Calculated properties

Within RPBE//r2SCAN+rVV10, the reaction N-H* + ZnMe2 → N-ZnMe* + CH4 (first ligand exchange) on β-Si3N4(0001) with 6.0 NH2 and 6.0 NH per nm² (1.50 nm² cell) (remark: not checked against measurements) is found to have an adsorption energy before reaction (negative if bound) of 0.21 eV, a reaction energy (from the separated reactants to the separated products) of -0.35 eV, a reaction energy (from the separated reactants to the separated products, at the best site found) of -0.19 eV, a reaction energy (from the separated reactants to the adsorbed products, before desorption) of -0.26 eV and a desorption energy of the gaseous product of -0.09 eV.

The etch step (*Ge)(*Si)(*SiCl)GeCl + Cl(g) → (*Ge)(*SiCl)GeCl2 + *Si• (Cl• breaking the Ge-Si back bond, from the Ge side) on (100)-(2×1) Si$_{0.5}$Ge$_{0.5}$ with one Cl on each dimer atom (at a site where one Ge atom starts bonded to Cl at 2.16, Si at 2.41, Si at 2.47, Ge at 2.44 Å, 1.22 nm² cell) was studied in HSE06-D3(BJ)//r2SCAN+rVV10 (remark: not checked against measurements; one random arrangement of the alloy; without the halogen atom's spin-orbit coupling), where its adsorption energy before reaction (negative if bound) equals -0.22 eV.